Calculated properties

We ran r2SCAN+rVV10 on Zr₂WPd (Fm-3m, cubic) (non-spin-polarized) and found that its volume is 18.2 Å^3/atom.
We ran DFT (r2SCAN) on half-Heusler MgCuSb (110) (F-43m, cubic) and found that its E_vac − EF is 3.93 eV.
When TiV₂Ru₅Ge₂ (001) (I4/mmm, tetragonal) is calculated with RPBE (remark: on the VGe side of (001), nearest to V), the dissociative chemisorption energy of N₂ with fragments on neighbouring sites at the RPBE level is 0.37 eV.
We ran DFT (PBE) on Re₂Al (105) (I4/mmm, tetragonal) and found that its surface energy γ is 2.86 J m-2.
We ran r2SCAN+rVV10 on KCaP (P4/nmm, tetragonal) and found that its volume is 30.8 Å^3/atom.
When MoN on nitride planes Al·Al·Al·Al·Al·Ga·Ga·Ga on GaN at −2.4% strain, In in channel plane 2 is calculated with PBE (remark: planes in order from the GaN), the sheet carrier concentration is 14.0 10¹²/cm², the mean energy barrier height is 1.53 eV, the min. buckling of a nitride atomic layer is 0.61 Å, the 2DEG depth is 3.82 Å and the energy difference between subbands is 1.03 eV.
We ran r2SCAN+D4 on CdI (10-1) (C2/m, monoclinic) and found that its surface energy γ is 0.17 J m-2.
We ran DFT (r2SCAN) on Ti5(CN2)HeN5 (P4/mmm) (no spin) and found that its ρ is 4.37 g/cc, its E_coh per atom is 5.89 eV per atom and its total density of states (TDOS) at EF is 0.208 per eV per atom.